1. beta-gallia, oxygen vacancies, O_3c site (2 oct. Ga nearest neighbors), charge +2 e, defect conc. 1E20/cm³, w/o free-carrier scattering, cell edges b < c < a: PBEsol (partly with r2SCAN force constants) + T-matrix and Boltzmann transport (remark: the same calculation in r2SCAN missed its lab check on dopants that give free carriers; the defect's scattering is probably a little low; a lower structure may have been missed; this charge state may not be the stable one) lattice thermal conductivity at 300 K (along a) 9.28 W/(m K), lattice thermal conductivity at 300 K (along b) 14.4 W/(m K), lattice thermal conductivity at 300 K (perpendicular to a and b) 11.9 W/(m K)
2. cubic diamond (carbon), substitutional B impurity, neutral charge state, 1 unpaired electron, defect concentration 1 × 10²⁰ cm⁻³: PBEsol (partly with r2SCAN force constants) + T-matrix and Boltzmann transport (remark: the same calculation in r2SCAN missed its lab check; leaves out scattering by the defect's spin or reorientation; the change in the bonds probably reaches beyond the atoms calculated; rough, as its electronic state depends on the k-points; the force constants are rough; sensitive to a small gap between the defect's levels) lattice thermal conductivity at 300 K (with only the defect's mass change) 2280 W/(m K), lattice thermal conductivity at 300 K (with only the defect's force-constant change) 1230 W/(m K)